Simulation summary

Ga2 N1 Ta4 (Pbam) was studied in r2SCAN+rVV10, where its formation energy from the elements equals -0.57 eV per atom.
Ga4 Sb2 Sn1 Te1 (I$\bar{4}$2m) was studied in r2SCAN, where its formation energy from the elements equals -0.21 eV per atom.